GaInSeTe (P$\bar{6}$m2, No. 187), neutral vacant selenium site (Va$_{\mathrm{Se}}$) by r2SCAN meta-GGA -> vacancy-induced change in total magnetic moment 0.00 μ_B